Calculated properties

compound; space group; theory; bulk modulus [GPa]
NaLiC12; P-6m2, No. 187; r2SCAN; 149